Calculated properties

| Formula | Symmetry | Case | Method | Remark | Result |
|---|---|---|---|---|---|
| SiI<sub>2</sub>CH<sub>2</sub>CHCH<sub>2</sub>* → CH<sub>2</sub>CHCH<sub>2</sub>* + SiI<sub>2</sub>* over the Si-terminated (011) facet of IrSi (b < a < c) | - | - | harmonic transition-state theory on rev-vdW-DF2 | this method missed its lab check on barriers | log10 of the rate constant of the forward reaction in s⁻¹ at 200 °C 0.6; log10 of the rate constant of the forward reaction in s⁻¹ at 300 °C 2.9; log10 of the rate constant of the forward reaction in s⁻¹ at 400 °C 4.6; log10 of the reverse rate constant in s⁻¹ at 300 °C, per site at unit coverages -0.6 |
| amorphous In-Ga-Zn oxide (In:Ga:Zn = 3:1:1) | - | In atom (neighbours O at 2.08, 2.11, 2.14, 2.16 and 2.27 Å; nearest metal Ga at 3.04 Å; 2.88 Å from the defect) at interstitial H (charge 0; as H on metal; nearest metals Zn at 1.7 Å, Zn at 2.0 Å, In at 2.9 Å, In at 3.0 Å and In at 3.2 Å) | LAK on r2SCAN geometries | a learned potential made the glass; the structure isn't a minimum in HSE06; the isotropic part lacks core polarization; this form is never the stable one in HSE06 | A<sub>iso</sub>(¹¹⁵In) -53.5 MHz; A<sub>min</sub>(¹¹⁵In) (hyperfine principal value of smallest magnitude) -51.9 MHz; A<sub>mid</sub>(¹¹⁵In) (hyperfine principal value of intermediate magnitude) -52.7 MHz; A<sub>max</sub>(¹¹⁵In) (hyperfine principal value of largest magnitude) -55.9 MHz |
| amorphous Ga<sub>2</sub>O<sub>3</sub> | - | Ga atom (with a share of the trapped electrons; neighbours O at 1.88, 1.94, 2.04 and 2.07 Å; nearest metal Ga at 2.60 Å; 1.63 Å from the defect) at an O vacancy (charge 0; the missing O was bonded to 3 Ga; nearest metals Ga at 1.4 Å, Ga at 1.6 Å, Ga at 2.1 Å, Ga at 3.0 Å and Ga at 3.4 Å) | LAK ΔSCF on r2SCAN geometries | not checked against measurements; a learned potential made the glass | core-electron binding energy shift ΔCEBE of Ga 2p from the Ga mean in the defect-free film -0.25 eV |
| alpha-aluminum oxide | R-3c | In<sub>Al</sub>, charge state -2, off-center In, free-carrier scattering neglected, defect concentration 1×10²⁰ cm⁻³, directionally averaged | r2SCAN + T-matrix and Boltzmann transport | this method missed its lab check on dopants that give free carriers; the defect's scattering is probably a little low; may not be converged in the phonon mesh | LTC at 300 K with the defect modelled solely by changes in interatomic force constants 30.2 W m-1 K-1 |
| Ru(C<sub>2</sub>H<sub>5</sub>)Cl<sub>3</sub>(ads) → Ru(C<sub>2</sub>H<sub>4</sub>)Cl<sub>3</sub>(ads) + H(ads) on the Ru(0001) surface | - | - | harmonic transition-state theory on r2SCAN+rVV10//rev-vdW-DF2 | the same calculation in rev-vdW-DF2 missed its lab check on barriers | log10 of the rate constant of the forward reaction in s⁻¹ at 200 °C 7.8; log10 of the rate constant of the forward reaction in s⁻¹ at 300 °C 8.6; log10 of the rate constant of the forward reaction in s⁻¹ at 400 °C 9.3; log10 of the reverse rate constant in s⁻¹ at 300 °C, per site at unit coverages 2.6 |
| CH<sub>3</sub>CH<sub>2</sub>CH<sub>2</sub>C(ads) → CH<sub>3</sub>CH<sub>2</sub>CHC(ads) + H(ads) on the Pt(111) surface | - | - | harmonic transition-state theory on RPBE//rev-vdW-DF2 | - | log10 of the rate constant of the forward reaction in s⁻¹ at 200 °C 2.4; log10 of the rate constant of the forward reaction in s⁻¹ at 300 °C 4.3; log10 of the rate constant of the forward reaction in s⁻¹ at 400 °C 5.6; log10 of the reverse rate constant in s⁻¹ at 300 °C, per site at unit coverages 6.6 |
| β-silicon nitride | P6<sub>3</sub>/m | C<sub>N</sub>–B<sub>Si</sub> complex, charge -1, spin 1/2, on the N site with 3 Si at a mean 1.73 Å, about Cs symmetry, nucleus: Si with 3 N at 1.74 to 1.76 Å and 1 C at 1.82 Å, 1.82 Å from the atom with the most spin, mean of 2 alike | HSE06 | - | spin density integrated over the atom's Voronoi cell 0.027 electrons; s-orbital spin population in the atom's PAW sphere -0.004 electrons; integrated p spin density inside the atomic PAW sphere -0.002 electrons; d contribution to the site's PAW-sphere spin magnetisation 0.013 electrons |
| gas-phase FeBr<sub>2</sub>(CO)<sub>2</sub> fragmentation yielding FeBr<sub>2</sub>(CO) and CO | - | - | B2GP-PLYP-D3(BJ)//ωB97X-D3(BJ) | not checked against measurements | D_0 0.56 eV |